DFT results

Q: What does SevenNet-l3i5 (machine-learned potential) give for Ge3Si3N8 (space group P-6) (-1% biaxial strain in the (0001) plane)?
A: The volume is 11.4 Å³/atom.

Measurements on unstrained SiC (α, P63mc) find an electron mass of 0.6 m_e (averaged effective mass).
Task: estimate the PBE result for silicon carbide (space group P3m1) (biaxial ε$_∥$ = -1.5%, (10-10) plane).
Answer: mean electron mass 0.35 m_e

Q: What does PET-OMAD-S (machine-learned potential) give for CdHg$_5$S$_3$Te$_3$ (space group P3m1)?
A: The lowest optical phonon at the zone centre (negative if imaginary) is 14.49 cm⁻¹.

Q: What does r²SCAN give for HgSe$_4$TeZn$_4$ (space group Imm2)?
A: The calculated smallest direct gap is 0.802 eV.